Au3Cd in Pm-3m, averaged over orientations, single crystal with fully diffuse surfaces
functional: r²SCAN+SOC + a Boltzmann size-effect model
remark: not checked against measurements; its bulk resistivity comes from a calculation that missed its lab check
thin-film resistivity at 295 K (5 nm thick): 16.1 μΩ cm
thin-film resistivity at 295 K (10 nm thick): 12.0 μΩ cm
thin-film resistivity at 295 K (20 nm thick): 9.73 μΩ cm
thin-film resistivity at 295 K (50 nm thick): 8.40 μΩ cm

CaCu5 in P6/mmm, (10-11) top surface, current along [-12-10], single crystal with fully diffuse surfaces
functional: r²SCAN + a Boltzmann size-effect model
remark: not checked against measurements; its bulk resistivity comes from a calculation that missed its lab check
thin-film resistivity at 295 K (5 nm thick): 18.1 μΩ cm
thin-film resistivity at 295 K (10 nm thick): 12.9 μΩ cm
thin-film resistivity at 295 K (20 nm thick): 10.1 μΩ cm

D022 NbPd3 in I4/mmm, averaged over orientations, single crystal with fully diffuse surfaces
functional: RPBE + a Boltzmann size-effect model
remark: not checked against measurements; its bulk resistivity comes from a calculation that missed its lab check
thin-film resistivity at 295 K (5 nm thick): 30.8 μΩ cm
thin-film resistivity at 295 K (10 nm thick): 23.4 μΩ cm
thin-film resistivity at 295 K (20 nm thick): 19.5 μΩ cm
thin-film resistivity at 295 K (50 nm thick): 17.0 μΩ cm

NaCl-type tin arsenide, (110) surface orientation, [1-10] transport direction, no grain boundaries, purely diffuse surface scattering
functional: r²SCAN + a Boltzmann size-effect model
remark: not checked against measurements; its bulk resistivity comes from a calculation that missed its lab check; the phonons aren't converged
thin-film resistivity at 295 K (5 nm thick): 25.6 μΩ cm
thin-film resistivity at 295 K (10 nm thick): 17.3 μΩ cm
thin-film resistivity at 295 K (20 nm thick): 13.0 μΩ cm

half-Heusler MgNiBi, no grain boundaries, completely diffuse surface scattering, orientation average
functional: RPBE + a Boltzmann size-effect model
remark: not checked against measurements; its bulk resistivity comes from a calculation that missed its lab check
thin-film resistivity at 295 K (5 nm thick): 23.1 μΩ cm
thin-film resistivity at 295 K (10 nm thick): 17.4 μΩ cm
thin-film resistivity at 295 K (20 nm thick): 14.3 μΩ cm
thin-film resistivity at 295 K (50 nm thick): 12.5 μΩ cm

B2 MgAu in Pm-3m, (111) top surface, current along [10-1], single crystal with fully diffuse surfaces
functional: r²SCAN + a Boltzmann size-effect model
remark: not checked against measurements; its bulk resistivity comes from a calculation that missed its lab check
thin-film resistivity at 295 K (5 nm thick): 15.9 μΩ cm
thin-film resistivity at 295 K (10 nm thick): 10.8 μΩ cm
thin-film resistivity at 295 K (20 nm thick): 8.17 μΩ cm

hcp rhenium, no grain boundaries, completely diffuse surface scattering, orientation average
functional: PBEsol + a Boltzmann size-effect model
remark: the lattice has imaginary phonons at 295 K in one or more functionals
thin-film resistivity at 295 K (5 nm thick): 18.9 μΩ cm
thin-film resistivity at 295 K (10 nm thick): 15.7 μΩ cm
thin-film resistivity at 295 K (20 nm thick): 14.1 μΩ cm
thin-film resistivity at 295 K (50 nm thick): 13.1 μΩ cm

L12 NbRu3, (001) surface orientation, [100] transport direction, no grain boundaries, purely diffuse surface scattering
functional: r²SCAN + a Boltzmann size-effect model
remark: not checked against measurements; its bulk resistivity comes from a calculation that missed its lab check
thin-film resistivity at 295 K (5 nm thick): 18.3 μΩ cm
thin-film resistivity at 295 K (10 nm thick): 15.6 μΩ cm
thin-film resistivity at 295 K (20 nm thick): 14.1 μΩ cm

D022 titanium trialuminide in #139, (001)-oriented D0_22 single crystal, current in the (001) plane at 90° to [100], completely diffuse boundary scattering at the surfaces
functional: r²SCAN + a Boltzmann size-effect model
remark: not checked against measurements; its bulk resistivity comes from a calculation that missed its lab check
thin-film resistivity at 295 K (5 nm thick): 19.8 μΩ cm
thin-film resistivity at 295 K (10 nm thick): 14.8 μΩ cm
thin-film resistivity at 295 K (20 nm thick): 11.9 μΩ cm

trigonal ditantalum nitride (Ta2N) in #164, (10-11)-oriented single crystal, current in the (10-11) plane at 90° to [-12-10], completely diffuse boundary scattering at the surfaces
functional: r²SCAN + a Boltzmann size-effect model
remark: not checked against measurements; its bulk resistivity comes from a calculation that missed its lab check
thin-film resistivity at 295 K (5 nm thick): 21.8 μΩ cm
thin-film resistivity at 295 K (10 nm thick): 18.3 μΩ cm
thin-film resistivity at 295 K (20 nm thick): 16.5 μΩ cm

Ag in Fm-3m, averaged over orientations, single crystal with fully diffuse surfaces
functional: r²SCAN + a Boltzmann size-effect model
thin-film resistivity at 295 K (5 nm thick): 8.52 μΩ cm
thin-film resistivity at 295 K (10 nm thick): 5.45 μΩ cm
thin-film resistivity at 295 K (20 nm thick): 3.71 μΩ cm
thin-film resistivity at 295 K (50 nm thick): 2.54 μΩ cm

L12 TaRh3, no grain boundaries, completely diffuse surface scattering, orientation average
functional: r²SCAN + a Boltzmann size-effect model
remark: not checked against measurements; its bulk resistivity comes from a calculation that missed its lab check
thin-film resistivity at 295 K (5 nm thick): 17.9 μΩ cm
thin-film resistivity at 295 K (10 nm thick): 13.4 μΩ cm
thin-film resistivity at 295 K (20 nm thick): 10.8 μΩ cm
thin-film resistivity at 295 K (50 nm thick): 9.25 μΩ cm

tetragonal ZrNi2Si2 in #139, (100) surface orientation, [010] transport direction, no grain boundaries, purely diffuse surface scattering
functional: r²SCAN + a Boltzmann size-effect model
remark: not checked against measurements; its bulk resistivity comes from a calculation that missed its lab check
thin-film resistivity at 295 K (5 nm thick): 27.1 μΩ cm
thin-film resistivity at 295 K (10 nm thick): 21.5 μΩ cm
thin-film resistivity at 295 K (20 nm thick): 18.5 μΩ cm

hexagonal Ti2PbC in #194, (10-11) surface orientation, [-12-10] transport direction, no grain boundaries, purely diffuse surface scattering
functional: r²SCAN + a Boltzmann size-effect model
remark: not checked against measurements; its bulk resistivity comes from a calculation that missed its lab check
thin-film resistivity at 295 K (5 nm thick): 25.0 μΩ cm
thin-film resistivity at 295 K (10 nm thick): 19.8 μΩ cm
thin-film resistivity at 295 K (20 nm thick): 17.1 μΩ cm

hexagonal SrAg5 in #191, (10-10)-oriented single crystal, current in the (10-10) plane at 90° to [0001], completely diffuse boundary scattering at the surfaces
functional: r²SCAN + a Boltzmann size-effect model
remark: not checked against measurements; its bulk resistivity comes from a calculation that missed its lab check
thin-film resistivity at 295 K (5 nm thick): 19.4 μΩ cm
thin-film resistivity at 295 K (10 nm thick): 15.2 μΩ cm
thin-film resistivity at 295 K (20 nm thick): 12.8 μΩ cm

orthorhombic lutetium monosilicide (LuSi) in #63, no grain boundaries, completely diffuse surface scattering, orientation average
functional: PBEsol + a Boltzmann size-effect model
remark: not checked against measurements; its bulk resistivity comes from a calculation that missed its lab check
thin-film resistivity at 295 K (5 nm thick): 59.0 μΩ cm
thin-film resistivity at 295 K (10 nm thick): 44.5 μΩ cm
thin-film resistivity at 295 K (20 nm thick): 36.8 μΩ cm
thin-film resistivity at 295 K (50 nm thick): 32.4 μΩ cm

NbAu2 in P6/mmm, averaged over orientations, single crystal with fully diffuse surfaces
functional: r²SCAN+SOC + a Boltzmann size-effect model
remark: not checked against measurements; its bulk resistivity comes from a calculation that missed its lab check; the phonons aren't converged; the lattice has imaginary phonons at 295 K in one or more functionals
thin-film resistivity at 295 K (5 nm thick): 50.3 μΩ cm
thin-film resistivity at 295 K (10 nm thick): 38.2 μΩ cm
thin-film resistivity at 295 K (20 nm thick): 31.7 μΩ cm
thin-film resistivity at 295 K (50 nm thick): 27.8 μΩ cm

hexagonal titanium aluminum carbide 312 (Ti3AlC2) in #194, (0001) surface orientation, [11-20] transport direction, no grain boundaries, purely diffuse surface scattering
functional: r²SCAN + a Boltzmann size-effect model
remark: not checked against measurements; its bulk resistivity comes from a calculation that missed its lab check
thin-film resistivity at 295 K (5 nm thick): 17.5 μΩ cm
thin-film resistivity at 295 K (10 nm thick): 14.8 μΩ cm
thin-film resistivity at 295 K (20 nm thick): 13.4 μΩ cm

C14 Laves phase Mg2Cu3Si, (11-20) surface orientation, [0001] transport direction, no grain boundaries, purely diffuse surface scattering
functional: r²SCAN + a Boltzmann size-effect model
remark: not checked against measurements; its bulk resistivity comes from a calculation that missed its lab check
thin-film resistivity at 295 K (5 nm thick): 10.2 μΩ cm
thin-film resistivity at 295 K (10 nm thick): 7.50 μΩ cm
thin-film resistivity at 295 K (20 nm thick): 5.98 μΩ cm

orthorhombic TaPd2 in #71, (010) surface orientation, [100] transport direction, no grain boundaries, purely diffuse surface scattering
functional: r²SCAN + a Boltzmann size-effect model
remark: not checked against measurements; its bulk resistivity comes from a calculation that missed its lab check
thin-film resistivity at 295 K (5 nm thick): 23.3 μΩ cm
thin-film resistivity at 295 K (10 nm thick): 18.0 μΩ cm
thin-film resistivity at 295 K (20 nm thick): 15.3 μΩ cm

hexagonal WRh3 in #194, (0001)-oriented single crystal, current in the (0001) plane at 90° to [11-20], completely diffuse boundary scattering at the surfaces
functional: r²SCAN + a Boltzmann size-effect model
remark: not checked against measurements; its bulk resistivity comes from a calculation that missed its lab check
thin-film resistivity at 295 K (5 nm thick): 32.1 μΩ cm
thin-film resistivity at 295 K (10 nm thick): 27.7 μΩ cm
thin-film resistivity at 295 K (20 nm thick): 25.3 μΩ cm

orthorhombic tungsten aluminum boride (WAlB) in #63, no grain boundaries, completely diffuse surface scattering, orientation average
functional: PBEsol + a Boltzmann size-effect model
remark: not checked against measurements; its bulk resistivity comes from a calculation that missed its lab check
thin-film resistivity at 295 K (5 nm thick): 59.9 μΩ cm
thin-film resistivity at 295 K (10 nm thick): 44.9 μΩ cm
thin-film resistivity at 295 K (20 nm thick): 36.6 μΩ cm
thin-film resistivity at 295 K (50 nm thick): 31.6 μΩ cm

B2 ScRu in #221, (110) surface orientation, [001] transport direction, no grain boundaries, purely diffuse surface scattering
functional: r²SCAN + a Boltzmann size-effect model
remark: not checked against measurements; its bulk resistivity comes from a calculation that missed its lab check
thin-film resistivity at 295 K (5 nm thick): 11.1 μΩ cm
thin-film resistivity at 295 K (10 nm thick): 8.89 μΩ cm
thin-film resistivity at 295 K (20 nm thick): 7.75 μΩ cm

purple plague (AuAl2) in Fm-3m, averaged over orientations, single crystal with fully diffuse surfaces
functional: PBEsol + a Boltzmann size-effect model
remark: not checked against measurements; its bulk resistivity comes from a calculation that missed its lab check
thin-film resistivity at 295 K (5 nm thick): 15.0 μΩ cm
thin-film resistivity at 295 K (10 nm thick): 10.6 μΩ cm
thin-film resistivity at 295 K (20 nm thick): 8.19 μΩ cm
thin-film resistivity at 295 K (50 nm thick): 6.66 μΩ cm

tetragonal CaZn2Al2 in #139, (101)-oriented single crystal, current in the (101) plane at 90° to [010], completely diffuse boundary scattering at the surfaces
functional: r²SCAN + a Boltzmann size-effect model
remark: not checked against measurements; its bulk resistivity comes from a calculation that missed its lab check
thin-film resistivity at 295 K (5 nm thick): 23.2 μΩ cm
thin-film resistivity at 295 K (10 nm thick): 16.7 μΩ cm
thin-film resistivity at 295 K (20 nm thick): 13.3 μΩ cm

tetragonal ScCu2 in #139, (111) surface orientation, [1-10] transport direction, no grain boundaries, purely diffuse surface scattering
functional: r²SCAN + a Boltzmann size-effect model
remark: not checked against measurements; its bulk resistivity comes from a calculation that missed its lab check
thin-film resistivity at 295 K (5 nm thick): 29.3 μΩ cm
thin-film resistivity at 295 K (10 nm thick): 20.7 μΩ cm
thin-film resistivity at 295 K (20 nm thick): 16.1 μΩ cm

Re3N in P-6m2, (10-10) top surface, current in that plane and perpendicular to [-12-10], single crystal with fully diffuse surfaces
functional: r²SCAN + a Boltzmann size-effect model
remark: not checked against measurements; its bulk resistivity comes from a calculation that missed its lab check
thin-film resistivity at 295 K (5 nm thick): 13.7 μΩ cm
thin-film resistivity at 295 K (10 nm thick): 12.2 μΩ cm
thin-film resistivity at 295 K (20 nm thick): 11.4 μΩ cm

Cd3In in Pm-3m, (001) top surface, current along [100], single crystal with fully diffuse surfaces
functional: PBEsol + a Boltzmann size-effect model
remark: not checked against measurements; its bulk resistivity comes from a calculation that missed its lab check; the lattice has imaginary phonons at 295 K in one or more functionals
thin-film resistivity at 295 K (5 nm thick): 16.2 μΩ cm
thin-film resistivity at 295 K (10 nm thick): 12.1 μΩ cm
thin-film resistivity at 295 K (20 nm thick): 9.87 μΩ cm

alpha-tungsten disilicide, (111) surface orientation, [1-10] transport direction, no grain boundaries, purely diffuse surface scattering
functional: r²SCAN + a Boltzmann size-effect model
remark: not checked against measurements; its bulk resistivity comes from a calculation that missed its lab check
thin-film resistivity at 295 K (5 nm thick): 51.0 μΩ cm
thin-film resistivity at 295 K (10 nm thick): 33.8 μΩ cm
thin-film resistivity at 295 K (20 nm thick): 23.8 μΩ cm

L1₁-ordered PtCu, (11-20)-oriented single crystal, current in the (11-20) plane at 90° to [1-10-1], completely diffuse boundary scattering at the surfaces
functional: r²SCAN + a Boltzmann size-effect model
remark: not checked against measurements; its bulk resistivity comes from a calculation that missed its lab check
thin-film resistivity at 295 K (5 nm thick): 8.94 μΩ cm
thin-film resistivity at 295 K (10 nm thick): 6.27 μΩ cm
thin-film resistivity at 295 K (20 nm thick): 4.73 μΩ cm

orthorhombic Rh2Si in #62, (111) surface orientation, [1-10] transport direction, no grain boundaries, purely diffuse surface scattering
functional: r²SCAN + a Boltzmann size-effect model
remark: not checked against measurements; its bulk resistivity comes from a calculation that missed its lab check
thin-film resistivity at 295 K (5 nm thick): 77.2 μΩ cm
thin-film resistivity at 295 K (10 nm thick): 68.9 μΩ cm
thin-film resistivity at 295 K (20 nm thick): 64.9 μΩ cm

LiRhIn2 in Fm-3m, averaged over orientations, single crystal with fully diffuse surfaces
functional: RPBE + a Boltzmann size-effect model
remark: not checked against measurements; its bulk resistivity comes from a calculation that missed its lab check
thin-film resistivity at 295 K (5 nm thick): 19.6 μΩ cm
thin-film resistivity at 295 K (10 nm thick): 15.1 μΩ cm
thin-film resistivity at 295 K (20 nm thick): 12.7 μΩ cm
thin-film resistivity at 295 K (50 nm thick): 11.3 μΩ cm